Calculated properties

When K2MgHfO4 [C2/m] (+2% uniaxial strain along [001], other dimensions held) is calculated with PBEsol, the electron band mass is 0.78 m_0. When orthorhombic MgSiP2O8 [Amm2] is calculated with TPSS, the electron band mass is 0.49 m_0. When aragonite-type lead carbonate is calculated with GLLB-SC, the electron band mass is 0.73 m_0. When monoclinic PbGeSi4N8 [Pm] is calculated with PBE, the electron band mass is 0.54 m_0. We ran PBE on tetragonal Cu2MgO4 [I41/a] (pressure: 1.5 GPa) and found that its electron band mass is 2.28 m_0. When monoclinic ZnHgCdTe3 [Cm] is calculated with r2SCAN, the electron band mass is 0.06 m_0. We ran PBEsol on In2SnO5 [Pnma] and found that its electron band mass is 0.19 m_0. We ran PBE+D3(BJ) on monoclinic AlCuI3Br [Cm] (pressure: 1 GPa) and found that its electron band mass is 0.57 m_0. When rhombohedral ordered Ge1.5Si1.5N4 [R3] is calculated with PBEsol+D3(BJ), the electron band mass is 0.36 m_0. When trigonal Al3As2Sb [P3m1] is calculated with r2SCAN, the electron band mass is 0.33 m_0. When AlB5N6 [P-62m] (+3% uniaxial strain along [1-100], other dimensions held) is calculated with r2SCAN (remark: doubtful), the electron band mass is 0.75 m_0. We ran AM05 on O3-ScNaO2 [R-3m] and found that its electron band mass is 1.12 m_0. We ran PBE+U on tetragonal TiZrHf2S8 [I-4] (remark: doubtful) and found that its electron band mass is 0.49 m_0. We ran rev-vdW-DF2 on trigonal ordered ZrS1.5Se0.5 [P3m1] and found that its electron band mass is 0.68 m_0. When cubic SrZrO3 [Pm-3m] (at 7.5 GPa) is calculated with PBE, the electron band mass is 0.49 m_0. When cesium silver antimony chloride double perovskite [Fm-3m] (shear strain of +5.4% between the [110] and [001] directions) is calculated with PBE, the electron band mass is 0.36 m_0.